Computed values

When the protolysis of Pt(MeCp)Me3 with CH₃SH in the gas phase, yielding Pt(CH₃S)(CH₃)₃ + MeCpH (MeCpH: 1-methylcyclopentadiene) is calculated with ωB97X-D3(BJ), the Pt-S distance (new bond in the first product) is 2.29 Å, the Pt-S Mayer bond order (new bond in the first product) is 0.94, the Hirshfeld charge on the Pt in the first product is 0.45 e, the H-C distance (new bond in the second product) is 1.11 Å and the H-C Mayer bond order (new bond in the second product) is 0.92.